Calculated properties

β-ZrF<sub>4</sub>(-111) slab, ligand transfer F* + HCl → Cl* + HF, which hands Cl to a top Zr atom (originally bonded to 6 F), lateral cell area of 1.80 nm²
functional: r²SCAN+rVV10
length of the new Cl-Zr bond in the product: 2.33 Å